RPBE run on W replacing Ni at a (110) twin boundary in NiSi (MnP-type), solute coverage 1.47 atoms/nm² (remark: not checked against measurements) finished: E_seg (best site, relative to the matching site in bulk NiSi, negative if bound) = -0.40 eV